Calculated properties

1. α-Al2O3 [R-3c], Hf replacing Al, net charge -1 e: HSE radial distance R of the 3 nearest O atoms from Hf 2.01 Å, harmonic hafnium–oxygen stretch constant for the 3 closest oxygen atoms 13.3 eV/Å², 4th to 6th shortest Hf–O interatomic distance 2.20 Å, radial spring constant between hafnium and the 4th to 6th closest oxygen atoms 4.8 eV/Å²